With Slack's formula on r²SCAN+U's elastic constants, we obtain for Sr2Co(SO3)3 in P-1 a lattice thermal conductivity at room temperature from the Slack model of 1.0 W m-1 K-1.

With HSE06, with r²SCAN's spin-orbit correction, we obtain for 2H-WSe2 in P63/mmc a calculated photodiode band gap of 1.42 eV.